{"compound": "Ni-Cu-Zn-Al compound NiCuZnAl", "space_group": "P4mm, no. 99", "system": "(110)-oriented surface, d_slab = 8.2 Å", "method": "DFT-LDA", "density of states within about 0.2 eV of the Fermi level [states/eV per atom]": 0.395}
{"compound": "In4Hf2SnO12 (indium hafnium tin oxide)", "space_group": "P1, no. 1", "method": "DFT (PBEsol)", "median energy of the optical transitions [eV]": 7.931, "energy of mixing from In4Sn3O12 and In4Hf3O12 in the P1 structure [meV/atom]": 8.873}